Compound & Space group & System & Theory & Remark & Work function φ [eV] \\
\hline
intermetallic Ca₃Mg₂Al₇ & - & (100)-oriented film, ~14 Å thick, indexed on the ordered crystal's axes, outermost Al replaced by Cd & HSE & doubtful: a label or description may not fit the structure that was computed & 3.43 \\
(010)-oriented C₂HfN₂Nb₃ surface & #8 & thickness t = 7.7 Å & GGA-PBEsol & - & 4.02 \\
hafnium vanadium germanide HfVGe & #129 & (001) slab, thickness t = 21.6 Å & GGA-PBEsol & - & 3.07 \\
(010)-oriented intermetallic Ag₅Cu₄ surface & #42 & thickness t = 11.8 Å & GGA-PBEsol & - & 4.44 \\
V5Cr & P63/mmc & (10-10) surface, 4.3 Å film & DFT-LDA & - & 3.87 \\
(100)-oriented intermetallic PtNi₄Cu₄ surface & #139 & thickness t = 7.6 Å & r²SCAN & doubtful & 4.23 \\
(110)-oriented intermetallic Ca₅Ag₄Zn surface & #123 & thickness t = 10.3 Å & r²SCAN & - & 2.88 \\
RhPtPd4 & - & (001) film, about 13 Å thick (on the ordered crystal's own axes) & vdW-DF-C09 & - & 4.90 \\